Simulation summary

Within GGA-PBE, BaCaF4 [P4/mmm] (+3% biaxial strain in the (001) plane, other dimensions held) is found to have an electron band mass of 0.58 m_e.

Within GGA-PBEsol, triclinic S4Se2Zr3 [#2] (biaxial ε∥ = +0.5%, (001) plane) (remark: doubtful) is found to have an electron band mass of 0.57 m_e.